monoclinic diarsenic tritelluride, Ga substituting for As, on the 4i site with 6 Te neighbours at a mean 2.88 Å / DFT-HSE06 / nearest-neighbour Ga–Te distance, charge state 0 2.60 Å / gallium displacement from the lattice site in the 0 charge state 0.83 Å
rhombohedral diantimony tritelluride, Ga substituting for Sb / DD-RSH-CAM / nearest-neighbour Ga–Te distance, charge state 0 2.78 Å / gallium displacement from the lattice site in the 0 charge state 0.16 Å / nearest-neighbour Ga–Te distance, charge state -2 2.97 Å / gallium displacement from the lattice site in the -2 charge state 0.04 Å